DFT results

r²SCAN predicts that CoPd2(100) in C2/m, No. 12 (4.8 Å film) has an average distance from each atom to its closest neighbor of 2.485 Å, a slab thickness between the outermost nuclei of 4.139 Å and a shortest interatomic distance of 2.408 Å.

r²SCAN predicts that mu-Ta6Ni7(10-11) (12.3 Å film) has an average distance from each atom to its closest neighbor of 2.507 Å, a slab thickness between the outermost nuclei of 11.59 Å and a shortest interatomic distance of 2.368 Å.

r²SCAN predicts that KRh2P2(100) in I4/mmm, No. 139 (3.9 Å film) has an average distance from each atom to its closest neighbor of 2.466 Å, a slab thickness between the outermost nuclei of 2.711 Å and a shortest interatomic distance of 2.209 Å.

PBEsol gives PuTe2(101) in P4/nmm, No. 129 (7.8 Å film) an average distance from each atom to its closest neighbor of 3.104 Å, a slab thickness between the outermost nuclei of 6.716 Å and a shortest interatomic distance of 3.075 Å.

r²SCAN gives V7Si(100) in I4/mmm, No. 139 (10.5 Å film) an average distance from each atom to its closest neighbor of 2.478 Å, a slab thickness between the outermost nuclei of 8.363 Å and a shortest interatomic distance of 2.428 Å.

r²SCAN gives YPt2Cu2(100) in I4/mmm, No. 139 (5.6 Å film) an average distance from each atom to its closest neighbor of 2.562 Å, a slab thickness between the outermost nuclei of 3.845 Å and a shortest interatomic distance of 2.467 Å.

PBEsol gives a (100)-cut slab of Pd4Au4Bi (about 9 Å thick (on the ordered crystal's own axes), with Cd for the outermost Au) an average distance from each atom to its closest neighbor of 2.769 Å, a distance between the outermost atomic planes of 7.283 Å and a minimum distance d_min from a substitution site to any atom in the rest of the slab of 2.786 Å.

r²SCAN gives MgScZrIr(110) in F-43m, No. 216 (9.4 Å film) an average distance from each atom to its closest neighbor of 2.770 Å, a slab thickness between the outermost nuclei of 9.229 Å and a shortest interatomic distance of 2.574 Å.

r²SCAN gives Y4AuAl3(110) in P4/mmm, No. 123 (7.6 Å film) an average distance from each atom to its closest neighbor of 3.066 Å, a slab thickness between the outermost nuclei of 5.311 Å and a shortest interatomic distance of 2.911 Å.

r²SCAN gives RhAsS(110) in P213, No. 198 (12.2 Å film) an average distance from each atom to its closest neighbor of 2.325 Å, a slab thickness between the outermost nuclei of 11.99 Å and a shortest interatomic distance of 2.232 Å.

HSE06+D3 predicts that a two-dimensional (2D) nanosheet of HgSe in Pnma, No. 62 (1 layer) has an average distance from each atom to its closest neighbor of 2.562 Å, a distance between the outermost atomic planes of 2.714 Å, a unit-cell edge length a of 4.207 Å and a unit cell dimension b of 6.182 Å.

r²SCAN predicts that SrMgZnGa2(100) in I-4m2, No. 119 (8.7 Å film) has an average distance from each atom to its closest neighbor of 2.719 Å, a slab thickness between the outermost nuclei of 6.823 Å and a shortest interatomic distance of 2.491 Å.

r²SCAN predicts that Pd2AuCu3(110) in P4/mmm, No. 123 (4.3 Å film) has an average distance from each atom to its closest neighbor of 2.535 Å, a slab thickness between the outermost nuclei of 2.507 Å and a shortest interatomic distance of 2.521 Å.

PBEsol predicts that the (11-20) surface of FeCo2Ni4 in R3m (3.7 Å film) has an average distance from each atom to its closest neighbor of 2.321 Å, a slab thickness between the outermost nuclei of 2.354 Å and a shortest interatomic distance of 2.226 Å.

r²SCAN gives Sc5GaN6(010) in C2/m, No. 12 (14.1 Å film) an average distance from each atom to its closest neighbor of 2.140 Å, a slab thickness between the outermost nuclei of 12.48 Å and a shortest interatomic distance of 1.990 Å.

HSE06 gives AgInSeTe(010) in Cc, No. 9 (4.4 Å film) an average distance from each atom to its closest neighbor of 2.629 Å, a slab thickness between the outermost nuclei of 3.441 Å and a shortest interatomic distance of 2.552 Å.

HSE06 gives BeHgZn2S4(11-20) in R3m, No. 160 (5.6 Å film) an average distance from each atom to its closest neighbor of 2.223 Å, a slab thickness between the outermost nuclei of 4.546 Å and a shortest interatomic distance of 2.015 Å.

r²SCAN predicts that Sc3ZrPd2(110) in P4/mmm, No. 123 (9.3 Å film) has an average distance from each atom to its closest neighbor of 2.794 Å, a slab thickness between the outermost nuclei of 7.073 Å and a shortest interatomic distance of 2.693 Å.

r²SCAN+D3(BJ) predicts that a two-dimensional (2D) nanosheet of Cu2HfSe3 in P21/m, No. 11 (2 layers) has an average distance from each atom to its closest neighbor of 2.462 Å, a distance between the outermost atomic planes of 9.651 Å and an average spacing between adjacent layers of 6.237 Å.

rVV10 gives a two-dimensional (2D) nanosheet of Mo2VSe6 in Cm, No. 8 (2 layers) an average distance from each atom to its closest neighbor of 2.539 Å, a distance between the outermost atomic planes of 9.830 Å and an average spacing between adjacent layers of 6.417 Å.

r²SCAN gives the (100) surface of Pd5Cu2Sb in I4/mmm (4.0 Å film) an average distance from each atom to its closest neighbor of 2.563 Å, a slab thickness between the outermost nuclei of 2.419 Å and a shortest interatomic distance of 2.515 Å.

r²SCAN+rVV10 predicts that a sheet of Sn2PtSe6 in P-31m (2 layers) has an average distance from each atom to its closest neighbor of 2.556 Å, a distance between the outermost atomic planes of 9.120 Å and an average spacing between adjacent layers of 6.139 Å.

r²SCAN predicts that Ru4NiSi5(100) in C2/m, No. 12 (17.6 Å film) has an average distance from each atom to its closest neighbor of 2.397 Å, a slab thickness between the outermost nuclei of 16.23 Å and a shortest interatomic distance of 2.299 Å.

r²SCAN gives Nb6Mo5Ru(001) in Immm, No. 71 (6.8 Å film) an average distance from each atom to its closest neighbor of 2.721 Å, a slab thickness between the outermost nuclei of 4.439 Å and a shortest interatomic distance of 2.694 Å.

PBEsol gives IrCo(001) in I41/amd, No. 141 (9.3 Å film) (remark: doubtful) an average distance from each atom to its closest neighbor of 2.521 Å, a slab thickness between the outermost nuclei of 7.283 Å and a shortest interatomic distance of 2.500 Å.

r²SCAN gives Mo2CoNiSi2(11-20) in R3m, No. 160 (5.8 Å film) an average distance from each atom to its closest neighbor of 2.329 Å, a slab thickness between the outermost nuclei of 4.068 Å and a shortest interatomic distance of 2.238 Å.

r²SCAN predicts that Fe5CoNi4(110) in P4/mmm, No. 123 (7.0 Å film) has an average distance from each atom to its closest neighbor of 2.448 Å, a slab thickness between the outermost nuclei of 5.793 Å and a shortest interatomic distance of 2.413 Å.

PBEsol gives a (110)-cut slab of LaScAgGa (about 13 Å thick, with In for the outermost Ga) an average distance from each atom to its closest neighbor of 2.919 Å, a distance between the outermost atomic planes of 10.80 Å and a minimum distance d_min from a substitution site to any atom in the rest of the slab of 3.043 Å.

r²SCAN gives Mg4AlSn(101) in P4/mmm, No. 123 (7.7 Å film) an average distance from each atom to its closest neighbor of 2.842 Å, a slab thickness between the outermost nuclei of 4.978 Å and a shortest interatomic distance of 2.771 Å.

r²SCAN gives the (110) surface of CrMn2Ga in P4/mmm (4.0 Å film) an average distance from each atom to its closest neighbor of 2.713 Å, a slab thickness between the outermost nuclei of 3.156 Å and a shortest interatomic distance of 2.680 Å.

r²SCAN predicts that ScZrSe(101) in P4/nmm, No. 129 (10.4 Å film) has an average distance from each atom to its closest neighbor of 2.709 Å, a slab thickness between the outermost nuclei of 9.322 Å and a shortest interatomic distance of 2.639 Å.

r²SCAN predicts that Au8Ag(110) in I4/mmm, No. 139 (18.3 Å film) has an average distance from each atom to its closest neighbor of 2.890 Å, a slab thickness between the outermost nuclei of 16.39 Å and a shortest interatomic distance of 2.870 Å.